DFT results

PBE gives Cs2AgI [R-3m, #166] a formation enthalpy of -0.74 eV/atom.